DFT results

Formula & System & Method & Remark & ¹¹⁵In C_Q [MHz] & Asymmetry parameter of the nuclear quadrupole interaction \\
\hline
amorphous In-Ga oxide (In:Ga = 2:1) & In atom (bonded to 4 O and 1 H; to 6 O without the defect; 2.00 Å from the defect) at interstitial H (charge -1; as H on metal; nearest metals In at 1.8 Å, In at 2.0 Å, Ga at 2.4 Å, Ga at 3.3 Å and Ga at 3.6 Å) & r²SCAN & such values missed their lab check, which had only other elements; a learned potential made the glass; usually not the lowest form at this charge & -307 & 0.27 \\